{"compound": "Ga6AsSb5", "space_group": "Cm", "system": "+0.5% biaxial strain in the (001) plane", "method": "r²SCAN", "cell parameter a [angstrom]": 18.70, "lattice parameter b [angstrom]": 4.313, "lattice constant c [angstrom]": 8.563, "ρ [g/cc]": 5.447, "⟨dNN⟩ [angstrom]": 2.594, "shortest bond length from Ga to its first coordination sphere [angstrom]": 2.494}
{"compound": "orthorhombic GaB3N3P", "space_group": "Pmm2", "method": "PBE+D3(BJ)", "cell parameter a [angstrom]": 2.807, "lattice parameter b [angstrom]": 6.675, "lattice constant c [angstrom]": 5.043, "ρ [g/cc]": 3.078, "⟨dNN⟩ [angstrom]": 1.553}
{"compound": "trigonal Hf2S3Se", "space_group": "P3m1", "method": "PBE+D3(BJ)", "cell parameter a [angstrom]": 3.633, "lattice constant c [angstrom]": 11.70, "ρ [g/cc]": 6.605, "⟨dNN⟩ [angstrom]": 2.562}
{"compound": "orthorhombic lanthanum iron aluminum oxide (La3FeAl2O9)", "space_group": "Cmmm", "method": "PBEsol", "cell parameter a [angstrom]": 5.346, "lattice parameter b [angstrom]": 16.04, "lattice constant c [angstrom]": 3.754, "ρ [g/cc]": 6.916, "⟨dNN⟩ [angstrom]": 2.034}